Computed values

β-trisilicon tetranitride, Va_N-Si_N complex, charge -3, spin 1/2, on the N site with 3 Si at a mean 1.74 Å and the N site with 3 Si at a mean 1.74 Å, about C1 symmetry, nucleus: N with 3 Si at 1.71 to 1.86 Å, 1.86 Å from the atom with the most spin
functional: DD-PBE0 on HSE06 geometries
isotropic part of the nitrogen-14 hyperfine tensor: 51.9 MHz
dipolar hyperfine coupling T of ¹⁴N (A∥ = A_iso + 2T): 2.42 MHz
e²Qq/h (¹⁴N): -2.19 MHz
net unpaired spin inside the atomic Voronoi polyhedron: 0.072 electrons